HSE predicts that Cd₃BeS₄ (Cmcm) has a theoretical VBM–CBM gap of 2.8 eV. r²SCAN+D4 gives C3H3O2Br (Cmc21) a mass per unit volume of 2.34 g/cc and a decomposition energy (negative if stable) of 289 meV/atom. r²SCAN+rVV10 predicts that CsRb₃Cl₄ (P4/mmm) has a net spin moment of 0.0 μB/atom. GGA-PBE gives Lu4Nb2O11 (P-1) a theoretical minimum vertical gap between the valence and conduction bands of 2.97 eV. HSE predicts that AlZrO₂N (P3m1) has a theoretical VBM–CBM gap of 3.8 eV. GGA-PBE gives Pd₃Pt₂In₆ (P4/mmm) an elastic shear modulus of 27.9 GPa and a tensile modulus of 77 GPa. r²SCAN+U gives CuCoF₆ (C2/m) a theoretical VBM–CBM gap of 1.6 eV. r²SCAN+rVV10 predicts that TlCd₂SbTe₄ (R3̄m) has an elastic shear modulus of 11 GPa and a tensile modulus of 31 GPa. r²SCAN gives Zr2Fe3Si (R-3m) a mass per unit volume of 7.17 g/cc, a decomposition energy (negative if stable) of 18 meV/atom, a cohesive energy of 5.45 eV atom⁻¹ and a density of states at the Fermi energy of 0.41 per eV per atom. r²SCAN+rVV10 gives IrTeCl (C2/m) a net spin moment of 0.0 μB/atom. r²SCAN+rVV10 predicts that CsInSn₂Te₆ (P1) has a Debye-averaged speed of sound of 1.42 km s⁻¹, a highest acoustic velocity v_max over all propagation directions of 2.65 km s⁻¹, a minimum sound velocity over all directions of 0.85 km s⁻¹, a polycrystalline specific acoustic impedance ρv_L of 12.4 MRayl and a minimum lattice thermal conductivity at 300 K (Cahill model) of 0.24 W/mK. r²SCAN+rVV10 predicts that MnSnI4 (C2/m) has a net spin moment of 0.0 μB/atom. r²SCAN linear response gives BaOs₂O₆ (Fm3̄m) a magnon band width W_mag (linear-response method) of 304 meV, a paramagnetic Curie temperature θp from linear-response theory of -631 K and a spin-wave velocity vsw from linear-response theory of 93.8 km s⁻¹. HSE06, on r²SCAN+rVV10's cells gives Rb₂LiGaBr₆ (Fm3̄m) a pressure coefficient of the HSE06 band gap of 17.5 meV per GPa. r²SCAN gives CaAlIrO₅ (C2/c) a current spin polarization P (maximized over direction) of 0.0 %, a maximal altermagnetic spin-splitting energy of 0.00 eV, an average altermagnetic spin splitting of 0.000 eV and an altermagnetic (AM) stabilisation energy ΔE = min(E_non-AM) − min(EAM) of -5.7 meV per magnetic atom. r²SCAN gives NaRhIrSb2 (P4/nmm) a mass per unit volume of 8.09 g/cc, a decomposition energy (negative if stable) of 94 meV/atom, a cohesive energy of 4.10 eV atom⁻¹ and a density of states at the Fermi energy of 0.34 per eV per atom.